According to DFT-r2SCAN, Mg8Pd2Bi [C2/m, no. 12] has a CIELAB lightness L* of 87, a color coordinate a* of -1, a CIELAB b* (+ yellow, − blue) of 2 and a CIELAB chroma C* of 3.
At the DFT-r2SCAN level, Ba3Pd2Al9 [Immm, no. 71] shows a CIELAB lightness L* of 79, a color coordinate a* of 0.00, a CIELAB b* (+ yellow, − blue) of 0.00 and a CIELAB chroma C* of 0.00.
According to DFT-r2SCAN, Sc4AsS3 [Cmmm, no. 65] has a CIELAB lightness L* of 49, a color coordinate a* of 16, a CIELAB b* (+ yellow, − blue) of -4 and a CIELAB chroma C* of 17.
According to DFT-r2SCAN, Mg3RuZn8 [P3m1] has a CIELAB lightness L* of 83, a color coordinate a* of 3, a CIELAB b* (+ yellow, − blue) of -3 and a CIELAB chroma C* of 4.
At the r2SCAN+rVV10 level, SnTeSe4 [P2/m] shows a CIELAB lightness L* of 73, a color coordinate a* of -2, a CIELAB b* (+ yellow, − blue) of -3 and a CIELAB chroma C* of 4.
According to DFT-r2SCAN, ZrRhGa [P63/mmc, no. 194] has a CIELAB lightness L* of 77, a color coordinate a* of 0.00, a CIELAB b* (+ yellow, − blue) of 3 and a CIELAB chroma C* of 3.
At the DFT-r2SCAN level, LuB4 (lutetium tetraboride) [P4/mbm, no. 127] shows a CIELAB lightness L* of 65, a color coordinate a* of 6, a CIELAB b* (+ yellow, − blue) of 3 and a CIELAB chroma C* of 7.
According to DFT-r2SCAN, Rh2InSn2 [Pmmn, no. 59] has a CIELAB lightness L* of 77, a color coordinate a* of -1, a CIELAB b* (+ yellow, − blue) of 2 and a CIELAB chroma C* of 2.
According to DFT-r2SCAN, NdMgPt [P-62m, no. 189] has a CIELAB lightness L* of 82, a color coordinate a* of -6, a CIELAB b* (+ yellow, − blue) of 10 and a CIELAB chroma C* of 12.
At the DFT-r2SCAN level, Sc8OsAg2 [C2/m, no. 12] shows a CIELAB lightness L* of 74, a color coordinate a* of -1, a CIELAB b* (+ yellow, − blue) of 1 and a CIELAB chroma C* of 1.
According to DFT-r2SCAN, CsAu3Si [C2/m, no. 12] has a CIELAB lightness L* of 68, a color coordinate a* of -1, a CIELAB b* (+ yellow, − blue) of -2 and a CIELAB chroma C* of 2.
According to DFT-r2SCAN, MgNiRuP2 [I-4m2, no. 119] has a CIELAB lightness L* of 73, a color coordinate a* of 5, a CIELAB b* (+ yellow, − blue) of 7 and a CIELAB chroma C* of 9.
According to DFT-r2SCAN, TmRuB2 [Pnma, no. 62] has a CIELAB lightness L* of 77, a color coordinate a* of -3, a CIELAB b* (+ yellow, − blue) of 10 and a CIELAB chroma C* of 10.
According to DFT-r2SCAN, ScHfRu2 [Fm-3m, no. 225] has a CIELAB lightness L* of 74, a color coordinate a* of -1, a CIELAB b* (+ yellow, − blue) of 4 and a CIELAB chroma C* of 4.
At the DFT-r2SCAN level, YPdAl [Pbcm, no. 57] shows a CIELAB lightness L* of 79, a color coordinate a* of -1, a CIELAB b* (+ yellow, − blue) of 13 and a CIELAB chroma C* of 13.
According to DFT-r2SCAN, Hf3AsN [Cmcm, no. 63] has a CIELAB lightness L* of 77, a color coordinate a* of 0.00, a CIELAB b* (+ yellow, − blue) of 4 and a CIELAB chroma C* of 4.